DFT results

rev-vdW-DF2 predicts that the loss of one F atom from adsorbed Al(CH3)F2 to the Al/Ir-terminated IrAl(110) surface, leaving Al(CH3)F* and F* has an Al–F distance in the transition state, breaking bond of 3.06 Å, an imaginary frequency of the transition state (magnitude, rigid slab) of 82 1/cm, a net Bader charge on the adsorbate in the activated complex of -0.37 e and a ZPE difference between transition state and initial state of -0.03 eV.
rev-vdW-DF2 predicts that the Al–F bond cleavage AlF* → Al* + F* on the Al/Ni-terminated (110) face of NiAl has an Al–F distance in the transition state, breaking bond of 2.58 Å, an imaginary frequency of the transition state (magnitude, rigid slab) of 95 1/cm, a net Bader charge on the adsorbate in the activated complex of -0.11 e and a ZPE difference between transition state and initial state of -0.03 eV.